compound & space group & case & method & remark & result \\
\hline
SrGa2O(BO3)2 & R32, No. 155 & electron transport & r2SCAN + SOC & - & Seebeck coefficient at 300 K and a carrier concentration of 1e+18 cm⁻³ -417 μV K⁻¹; Seebeck coefficient at 300 K and a carrier concentration of 1e+19 cm⁻³ -225 μV K⁻¹; Seebeck coefficient at 300 K and a carrier concentration of 1e+20 cm⁻³ -75 μV K⁻¹ \\
3R-WS2 & - & - & r2SCAN+rVV10 & - & energy difference ΔE (non-polar reference minus polar structure) 312 meV/atom \\
CuGaOS & P21/c & electrons & r2SCAN + SOC & The undoped crystal's own electrons and holes change the coefficient by 10 μV/K or more up to 10¹⁸ per cm³ at 600 K and up to 10¹⁹ at 900 K, and the second set's often at heavier doping and lower temperature too. Those values hang on the gap, and on giving electrons and holes the same relaxation time. r2SCAN usually makes a gap too narrow. HSE06 gives these bands a gap of 1.33 eV & Seebeck coefficient at 300 K and a carrier concentration of 1e+18 cm⁻³ -275 μV K⁻¹; Seebeck coefficient at 300 K and a carrier concentration of 1e+19 cm⁻³ -111 μV K⁻¹; Seebeck coefficient at 300 K and a carrier concentration of 1e+20 cm⁻³ -33 μV K⁻¹ \\
wurtzite CdSe & - & electron transport & r2SCAN + SOC & - & maximum power factor per unit relaxation time (PF/τ) at 300 K 1.2 ×10¹⁰ W/(m K² s); maximum power factor per unit relaxation time (PF/τ) at 600 K 3.4 ×10¹⁰ W/(m K² s); maximum power factor per unit relaxation time (PF/τ) at 900 K 6.2 ×10¹⁰ W/(m K² s) \\
calcium silver phosphide CaAgP & Pnma, No. 62 & - & DFT (r2SCAN) & - & wavenumber ν̃ of the most intense IR line 231 cm^-1; integrated IR intensity (strongest peak) 438 km/mol; sum of infrared (IR) band intensities 1303 km/mol; highest polar LO phonon frequency 295 cm^-1 \\
La4N2Se3 & C2/m, No. 12 & - & r2SCAN and r2SCAN+rVV10 & - & high-frequency relative permittivity 6.79; lattice contribution to the static dielectric constant 14.8; refractive index n 2.61; birefringence Δn 0.086; reflectance in the transparent region below the gap 0.198; electronic polarizability 36.0 Å³ per formula unit \\
ZnSc2GeO6 & R3 & - & DFT (r2SCAN) & - & largest linear electro-optic coefficient 3.06 pm/V; largest EO figure of merit n³r 27.6 pm/V; maximum electro-optic figure of merit n³r/ε (ε along the field) 1.46 pm/V \\
CaNbO2N & Pmc21, No. 26 & - & DFT (r2SCAN) & signs depend on the cell's orientation & electronic contribution to the Pockels coefficient r33 4.43 pm/V; electronic contribution to the Pockels coefficient r51 0.91 pm/V; electronic contribution to the Pockels coefficient r42 1.30 pm/V; electronic contribution to the Pockels coefficient r23 1.45 pm/V; electronic contribution to the Pockels coefficient r13 1.17 pm/V \\
barium tetragermanate-type BaSi4O9 & P321, No. 150 & temp. 600 K & DFT (r2SCAN) & - & median mean free path of heat carriers 7.2 nm; median group velocity of heat-carrying phonons 2.5 km s⁻¹; median τ of heat-carrying phonons 3.7 ps \\
sodium tin oxide Na4SnO3 & Cc, No. 9 & - & DFT (r2SCAN) & - & largest linear electro-optic coefficient 4.39 pm/V; largest EO figure of merit n³r 27.6 pm/V; maximum electro-optic figure of merit n³r/ε (ε along the field) 3.67 pm/V \\
titanium boride Ti3B4 & Immm, No. 71 & temp. 600 K & DFT (r2SCAN) & - & cubic anharmonic force as a percentage of the harmonic force at classical thermal displacements 17; four-phonon share of heat-carrying phonon scattering in per cent 2; percentage of lattice thermal conductivity from wave-like tunnelling 1 \\
CaYCuSeS2 & Cmcm, No. 63 & p-type conduction & r2SCAN + SOC & - & Seebeck coefficient at 600 K and a carrier concentration of 1e+18 cm⁻³ 687 μV K⁻¹; Seebeck coefficient at 600 K and a carrier concentration of 1e+19 cm⁻³ 489 μV K⁻¹; Seebeck coefficient at 600 K and a carrier concentration of 1e+20 cm⁻³ 294 μV K⁻¹; Seebeck coefficient at 600 K and a carrier concentration of 1e+21 cm⁻³ 112 μV K⁻¹ \\